Calculated properties

According to mBEEF, an Y$_{3}$GeC(100) slab (Cmcm) (film thickness 7.4 Å) (remark: doubtful: it includes the strain energy of another functional's geometry) has a surface energy per unit area of 1.16 J/m2. According to TM, Li4Fe3CoO8 (C2/m) has a N(E) within ~0.4 eV of E$_{F}$ of 0.124 states/eV per atom, a spin polarisation of the electronic states near the Fermi level of -90.87 % and a max. atomic spin moment m$_{s}$ of 1.005 μ_B. According to HSE, titanium at the silicon position (Ti$_\text{Si}$) (site 1 of 2) in 4H-silicon carbide (x_Ti = 6.25%) has a lattice parameter along the a axis of 3.091 angstrom, a unit-cell parameter c of 10.10 angstrom, a mean dopant-site bond length (CN = 4) of 1.989 angstrom and a volume change per atom of 1.623 %. At the HSE level, manganese at the vanadium position (Mn$_\text{V}$) in Ti$_{2}$VFe (P4/mmm) (1 in every 8 substituted) shows a N(E) within ~0.4 eV of E$_{F}$ of 0.519 states/eV per atom. At the GGA-PBEsol level, a (100)-oriented film of BeCN$_{2}$ (approximately 9 Å thick, indexed in the ordered unit cell, with Ge on the outermost C sites) shows an E$_{vac}$ − E$_{VBM}$ of 4.87 eV. According to r²SCAN, a NiSbAs(100) slab (Pmn2$_{1}$) (film thickness 9.3 Å) has a surface energy per unit area of 1.02 J/m2. At the r²SCAN level, the (001) surface of CaMnF6 (Fm-3m) (8.1 Å film) shows a surface energy per unit area of 0.31 J/m2. At the r²SCAN level, Mg$_{3}$WN$_{3}$ (Cmcm) shows an average volume per atom of 11.5 Å³/atom.